Calculated properties

[derived from DFT (r²SCAN)] Rb₆As₂TeSe₃S₄ (space group No. 11), start: r²SCAN: starting DFT (r2SCAN) gap for G0W0 = 1.99 eV
[DFT (r²SCAN)] Y2CuMnO5 (space group Pmn21), start: r²SCAN: starting DFT (r2SCAN) gap for G0W0 = 0.92 eV